## baddeleyite-type HfO2, complex of calcium incorporated on the hafnium sublattice and nitrogen incorporated on the oxygen sublattice, charge +3, on the O site with 3 Hf at 2.04 to 2.14 Å, atom: N with 3 O at 1.40 to 1.46 Å and 3 Hf at 2.61 to 2.69 Å, part of the defect
HSE06 ΔSCF on r2SCAN geometries results
remark: such values missed their lab check
N 1s BE shift referenced to the nitrogen-on-oxygen defect with charge -1: 9.45 eV